Simulation summary

ZrSiO4 (zirconium(IV) silicate) (space group I4_1/amd, #141), Ba replacing Zr (Ba_Zr) by HSE06 => minimum Ba–O interatomic distance in charge state 0 2.34 Å, Ba off-site displacement, q = 0 0.01 Å, minimum Ba–O interatomic distance in charge state -1 2.35 Å, Ba off-site displacement, q = -1 0.03 Å, minimum Ba–O interatomic distance in charge state -2 2.39 Å, Ba off-site displacement, q = -2 0.00 Å